Formula & System & Method & Remark & Isotropic ¹¹B hyperfine coupling a [MHz] & Axial ¹¹B hyperfine coupling b (A∥ = a + 2b) [MHz] \\
\hline
h-boron nitride & O$_{N}$–N$_{B}$ center, at the measured lattice, charge 0, spin 1/2, about Cs symmetry, nucleus: B with 3 N at 1.44 to 1.45 Å, 3.12 Å from the atom with the most spin, mean of 2 alike & r2SCAN on HSE06 geometries & in a test radical the isotropic part was over 25% off the all-electron value & -0.04 & 0.69 \\